Compound  Symmetry  System  Functional  Remark  Result
zinc-blende InP  -  Hᵢ–N_P, charge 0, spin 1/2, about C3v symmetry  HSE06  -  net spin on all the H atoms 0.21 electrons; net spin on all the In atoms 0.41 electrons; net spin on all the N atoms 0.06 electrons; net spin on all the P atoms 0.32 electrons
hafnon (HfO₄Si)  -  Hᵢ–P_Si, charge -1, spin 1/2, about C1 symmetry  DD-PBE0 on HSE06 geometries  this charge is never the stable one  net spin on all the H atoms 0.09 electrons; net spin on all the Hf atoms 0.06 electrons; net spin on all the O atoms 0.38 electrons; net spin on all the P atoms 0.44 electrons; net spin on all the Si atoms 0.03 electrons
cubic O₃Y₂  Ia3̄  Hᵢ–Hf_Y, charge -1, spin 1/2, on the Y site with 6 O at a mean 2.28 Å, about C1 symmetry  r2SCAN on HSE06 geometries  -  net spin on all the H atoms 0.00 electrons; net spin on all the Hf atoms 0.00 electrons; net spin on all the O atoms 0.39 electrons; net spin on all the Y atoms 0.61 electrons
rutile O₂Sn  -  Hᵢ–Zn_Sn, charge 0, spin 1/2, about C1 symmetry  DD-PBE0 on HSE06 geometries  -  net spin on all the H atoms 0.00 electrons; net spin on all the O atoms 1.02 electrons; net spin on all the Sn atoms -0.01 electrons; net spin on all the Zn atoms 0.00 electrons
rock-salt MgO  -  Hᵢ–N_O, charge +1, spin 1/2, about Cs symmetry  DD-PBE0 on HSE06 geometries  -  net spin on all the H atoms 0.05 electrons; net spin on all the Mg atoms 0.02 electrons; net spin on all the N atoms 0.73 electrons; net spin on all the O atoms 0.20 electrons